Calculations on the reaction O-Ni(EtCp)* + H2O → O-Ni(OH)* + EtCpH (co-reactant's ligand exchange; following O-H* + Ni(EtCp)2 → O-Ni(EtCp)* + EtCpH; the grafted Ni is bonded to one O and one OH of the surface) on SiO2(101) surface (α-cristobalite) bearing 4.9 OH/nm² as single silanols (1.63 nm² cell) with RPBE//r2SCAN+rVV10 (remark: not checked against measurements) yield an adsorption energy before reaction (negative if bound) of -0.44 eV, a reaction energy (from the separated reactants to the separated products) of 0.39 eV, a reaction energy (from the separated reactants to the adsorbed products, before desorption) of 0.45 eV and a desorption energy of the gaseous product of -0.06 eV.